Computed values

| crystal | case | functional | remark | mean static permittivity (at fixed strain) | static permittivity normal to the film (at fixed strain) | mean optical permittivity | static permittivity along the long axis a (at fixed strain) | static permittivity along b (at fixed strain) | static permittivity along the polar axis c (at fixed strain) |
|---|---|---|---|---|---|---|---|---|---|
| polar Pca2₁ Hf0.5Zr0.5O2 containing Ca on 3.12% of cation sites together with compensating O-site vacancies on 1.56% of O sites | (001) film, -1% biaxial strain, one Zr16Hf15CaO63 SQS | GGA-PBEsol | not checked against measurements | 23.5 | 25.2 | 5.26 | 20.5 | 24.7 | 25.2 |